compound; space group; functional; remark; result
Cs2ZnGeTe4; I-42m; PET-OMat-S (machine-learned potential); -; lowest optical phonon at the zone centre (negative if imaginary) 31.58 cm⁻¹
TiVC2; R-3m; r2SCAN; without LO-TO splitting; highest zone-center phonon 752 cm-1
RbNa2H3; Immm; LMBJ; -; calculated band gap 6.04 eV
SrCuBiTe3; P21/m; SCAN0; -; calculated smallest direct gap 2.085 eV
Ag4Zn2InGa; Cmmm; HSE06; -; "density of states within about 0.4 eV of the Fermi level 0.242 states/eV per atom; highest zone-centre vibration of the computed cell 163.2 cm⁻¹; energy of mixing from Ag2ZnIn and Ag2ZnGa in the I4/mmm structure 5.481 meV/atom"
L12 trititanium aluminide; -; revTPSS; doubtful; mean Fermi velocity 1.762 10⁵ m/s
Na2ZnGeS3Te; Cm; PBEsol; -; lowest optical phonon at the zone centre (negative if imaginary) 56.82 cm⁻¹
ScCu3; Fm-3m; HSE06; -; calculated band gap 0.00 eV